First-principles data

DFT-HSE06 run on Ti3HfSi2C6 (P3m1, No. 156), -1.5% biaxial strain in the (0001) plane finished: theoretical energy band gap = 1.21 eV
CAM-B3LYP run on Sn2CdMgP4 (I-4, No. 82) finished: theoretical energy band gap = 4.08 eV